Simulation summary

1. beta-Ga2O3 in C2/m, Ni on Ga's site, charge -1, spin 1, on the Ga site with 6 O at a mean 2.00 Å, about Cs symmetry, nucleus: Ga with 6 O at 1.90 to 2.12 Å, 3.02 Å from the atom with the most spin, mean of 2 alike: DD-PBE0 on HSE06 geometries (remark: the isotropic part lacks core polarization) isotropic ⁶⁹Ga hyperfine coupling a -6.18 MHz, axial ⁶⁹Ga hyperfine coupling b (A∥ = a + 2b) 0.52 MHz
2. InGaZnO4 in P2/m, #10, H_i–O_i center, Ga and Zn ordered in rows, charge 0, spin 1/2, about C1 symmetry, nucleus: Ga with 4 O at 1.82 to 1.86 Å, 1.82 Å from the atom with the most spin: HSE06 hybrid DFT (remark: this charge is never the stable one; the isotropic part lacks core polarization) isotropic ⁶⁹Ga hyperfine coupling a -72.7 MHz, axial ⁶⁹Ga hyperfine coupling b (A∥ = a + 2b) 2.77 MHz
3. wurtzite GaN in P6_3mc, #186, F_i–F_i center, charge -1, spin 1/2, about Cs symmetry, nucleus: Ga with 4 N at 1.96 to 1.97 Å, 1.96 Å from the atom with the most spin: HSE06 hybrid DFT (remark: the isotropic part lacks core polarization) isotropic ⁶⁹Ga hyperfine coupling a -53.7 MHz, axial ⁶⁹Ga hyperfine coupling b (A∥ = a + 2b) 0.87 MHz
4. zinc-blende GaAs, Vac_Ga, charge -2, spin 1/2, about C3v symmetry, nucleus: Ga with 4 As at 2.45 to 2.46 Å, 4.73 Å from the atom with the most spin, mean of 3 alike: HSE06 hybrid DFT (remark: sensitive to the k-mesh; the isotropic part lacks core polarization) isotropic ⁶⁹Ga hyperfine coupling a -11.5 MHz, axial ⁶⁹Ga hyperfine coupling b (A∥ = a + 2b) -0.23 MHz